Calculated properties

formula  space group  theory  result
TaNb2Ir intermetallic  P42/mmc, no. 131  r2SCAN  electrons per atom (filled shells, Ta 5d) 3.9; band centre from the Fermi level (filled shells, Ta 5d) -2.53 eV; electrons per atom (filled shells, Nb 4d) 4.2; band centre from the Fermi level (filled shells, Nb 4d) -2.52 eV; electrons per atom (filled shells, Ir 5d) 7.8; band centre from the Fermi level (filled shells, Ir 5d) -3.65 eV
magnesium silver germanide Mg5Ag6Ge  Immm, no. 71  r2SCAN  mean Bader basin volume (Mg) 6.2 Å³; mean Bader basin volume (Ag) 27.2 Å³; mean Bader basin volume (Ge) 20.4 Å³